compound & space group & system & lab value & theory & remark & result \\
\hline
GaHf$_2$ & No. 139 & - & - & HSE & - & mean density of states in a window of roughly ±0.2 eV centred on E$_F$ 0.287 states/eV per atom; average electron speed at the Fermi level 7.557 10⁵ m/s \\
LuZrPSe & R3m & - & - & rev-vdW-DF2 & - & mean density of states in a window of roughly ±0.2 eV centred on E$_F$ 0.297 states/eV per atom; average electron speed at the Fermi level 3.351 10⁵ m/s \\
WC-type NbN & P-6m2 & -1% biaxial strain in the (10-10) plane & - & HSE & - & mean density of states in a window of roughly ±0.2 eV centred on E$_F$ 0.032 states/eV per atom \\
ordered Hf$_{0.2}$Zr$_{0.8}$ & No. 71 & +1% (010) biaxial strain & - & PET-MAD-S 1.6 (machine-learned potential) & - & E$_{strain}$ 2.840 meV per atom; direction-averaged in-plane stress σ$_{ip}$ (positive for tension) 1.870 GPa \\
LuVN2 & P63/mmc & on the lattice of LuNbN2 & - & HSE & - & softest optical mode frequency at q = 0 (negative if unstable) 63.54 cm-1 \\
Ta$_3$ZrSi$_4$Te$_4$ & No. 107 & -1.2% (001) biaxial strain & - & r²SCAN+D3(BJ) & - & unit-cell parameter a 4.959 Å; cell parameter along the c axis 20.39 Å; ρ$_{calc}$ 8.324 g cm⁻³; ⟨d$_{NN}$⟩ 2.664 Å; minimum first-shell distance around Zr 2.737 Å; maximum first-shell Zr–neighbour separation r$_{max}$ 2.859 Å \\
Ag2Se & Pnma & - & Ag2Se (P212121): band gap 0.07 eV (approximate) & r²SCAN & doubtful: the gap is so narrow that the bands may be crossed or inverted & calculated energy gap 0.05 eV \\
ordered Sr$_{0.75}$Ca$_{0.25}$S & No. 221 & - & - & SG4 & - & electron effective mass m* 0.40 m₀ \\
dimolybdenum nitride & No. 162 & at the lattice parameters of Nb$_2$N & - & LAK & - & mean density of states in a window of roughly ±0.2 eV centred on E$_F$ 0.712 states/eV per atom \\
Pt$_3$Si$_2$ & No. 164 & at the lattice parameters of Ir$_3$Si$_2$ & - & HSE & - & calculated energy gap 0.00 eV \\
CaLi$_2$Si & No. 216 & - & - & GGA-PBEsol & doubtful: the gap is so narrow that the bands may be inverted & hole effective mass (harmonic mean over directions) 0.614 m₀ \\
ZnAgSc$_2$Ba & No. 107 & - & - & HSE & - & elastic stiffness constant C$_{33}$ 42.08 GPa; elastic stiffness constant C$_{44}$ 12.98 GPa; ν$_{VRH}$ 0.328; polycrystalline P-wave velocity 3.460 km s⁻¹; transverse elastic wave velocity in the polycrystal 1.750 km s⁻¹; θ$_D$^el 192.8 K \\